Simulation summary

Mg2GeSnN4 [Pc] by PET-OMAD-S (machine-learned potential) => Hill-averaged shear modulus GH 69.21 GPa, VRH Young's modulus 177.7 GPa, Γ-point frequency of the computational cell's topmost phonon branch 707.4 cm⁻¹
Hf2Zr3C2N3 [Immm] by PET-OMAD-S (machine-learned potential) => Hill-averaged shear modulus GH 154.3 GPa, VRH Young's modulus 379.0 GPa, Poisson's ratio (Voigt–Reuss–Hill average) 0.228, longitudinal wave velocity of the polycrystalline aggregate 6.736 km/s, vt (polycrystal) 3.998 km/s, Debye temperature ΘD from the average sound velocity 576.0 K
LaCo2Ni2Zn [Ama2] by PET-OMat-S (machine-learned potential) => Hill-averaged shear modulus GH 46.13 GPa, VRH Young's modulus 122.3 GPa, Γ-point frequency of the computational cell's topmost phonon branch 287.0 cm⁻¹, ΔH_mix relative to LaNi4Zn (P-6m2) and LaCo4Zn (P-6m2) 24.42 meV atom⁻¹, Poisson's ratio (Voigt–Reuss–Hill average) 0.325, longitudinal wave velocity of the polycrystalline aggregate 4.680 km/s
Ta2Nb3N5 [C2] by DFT-PBE => Hill-averaged shear modulus GH 224.8 GPa, VRH Young's modulus 547.5 GPa, Poisson's ratio (Voigt–Reuss–Hill average) 0.218, longitudinal wave velocity of the polycrystalline aggregate 7.599 km/s, vt (polycrystal) 4.564 km/s, Debye temperature ΘD from the average sound velocity 677.2 K
NbMoS4 [Pmn21] by PET-MAD-S 1.6 (machine-learned potential) => Hill-averaged shear modulus GH 67.66 GPa, VRH Young's modulus 160.9 GPa, Γ-point frequency of the computational cell's topmost phonon branch 466.9 cm⁻¹, Poisson's ratio (Voigt–Reuss–Hill average) 0.189, longitudinal wave velocity of the polycrystalline aggregate 6.141 km/s, vt (polycrystal) 3.803 km/s
Al2PAs [R3m] by SevenNet-l3i5 (machine-learned potential) => Hill-averaged shear modulus GH 35.63 GPa, VRH Young's modulus 92.68 GPa, stiffness matrix element C11 137.1 GPa, stiffness matrix element C12 56.76 GPa, stiffness matrix element C13 43.52 GPa, stiffness matrix element C33 136.1 GPa
LaScH4 [R-3m] by PET-OMat-S (machine-learned potential) => Hill-averaged shear modulus GH 37.30 GPa, VRH Young's modulus 94.78 GPa, stiffness matrix element C11 117.1 GPa, stiffness matrix element C12 38.00 GPa, stiffness matrix element C13 40.47 GPa, stiffness matrix element C33 152.4 GPa
Al3Ga2P3As2 [Cm] by PET-OMat-S (machine-learned potential) => Hill-averaged shear modulus GH 43.93 GPa, VRH Young's modulus 109.7 GPa, Γ-point frequency of the computational cell's topmost phonon branch 420.8 cm⁻¹
Hf4ZrSe10 [C2/m] by PET-OMAD-S+D3(BJ) (machine-learned potential) => Hill-averaged shear modulus GH 32.63 GPa, VRH Young's modulus 78.26 GPa, Poisson's ratio (Voigt–Reuss–Hill average) 0.199
In3Ga2P2As3 [R3m] by DFT-PBE => Hill-averaged shear modulus GH 29.67 GPa, VRH Young's modulus 75.61 GPa, stiffness matrix element C11 97.73 GPa, stiffness matrix element C12 37.87 GPa, stiffness matrix element C13 29.41 GPa, stiffness matrix element C33 113.4 GPa
W3S4Se2 [Cm] by GFN1-xTB (tight binding) => Hill-averaged shear modulus GH 43.05 GPa, VRH Young's modulus 104.8 GPa, Poisson's ratio (Voigt–Reuss–Hill average) 0.217
RbKS3 [Cmc2_1] by MACE-MPA-0+D3(BJ) (machine-learned potential) => Hill-averaged shear modulus GH 9.96 GPa, VRH Young's modulus 25.59 GPa, Poisson's ratio (Voigt–Reuss–Hill average) 0.285, longitudinal wave velocity of the polycrystalline aggregate 3.594 km/s, vt (polycrystal) 1.970 km/s, Debye temperature ΘD from the average sound velocity 213.9 K
Sn5SiC6 [P31m] by SevenNet-l3i5 (machine-learned potential) => Hill-averaged shear modulus GH 76.42 GPa, VRH Young's modulus 189.3 GPa, Γ-point frequency of the computational cell's topmost phonon branch 696.2 cm⁻¹, ΔH_mix relative to SiC (P63mc) and SnC (P63mc) 47.68 meV atom⁻¹
Li2Ga2Te3Se [Fmm2] by DFT-PBEsol => Hill-averaged shear modulus GH 13.01 GPa, VRH Young's modulus 34.65 GPa, Γ-point frequency of the computational cell's topmost phonon branch 373.3 cm⁻¹, ΔH_mix relative to LiGaSe2 (P-4m2) and LiGaTe2 (P-4m2) 5.234 meV atom⁻¹, Poisson's ratio (Voigt–Reuss–Hill average) 0.331, longitudinal wave velocity of the polycrystalline aggregate 3.329 km/s
Li3TlSe3 [Pm-3m] by PET-MAD-S 1.6 (machine-learned potential) => Hill-averaged shear modulus GH 20.87 GPa, VRH Young's modulus 52.84 GPa, stiffness matrix element C11 76.27 GPa, stiffness matrix element C12 18.31 GPa, stiffness matrix element C44 16.72 GPa, Γ-point frequency of the computational cell's topmost phonon branch 225.8 cm⁻¹
In3GaSb3P [R3m] by PET-MAD-S 1.6 (machine-learned potential) => Hill-averaged shear modulus GH 23.53 GPa, VRH Young's modulus 60.70 GPa, Γ-point frequency of the computational cell's topmost phonon branch 282.1 cm⁻¹, ΔH_mix relative to In3GaP4 (P-43m) and In3GaSb4 (P-43m) 38.78 meV atom⁻¹, Poisson's ratio (Voigt–Reuss–Hill average) 0.290, empirical-model Hv 3.552 GPa